Computed values

TiMo (C2/m) | EAM (force field) | bulk modulus B: 158 GPa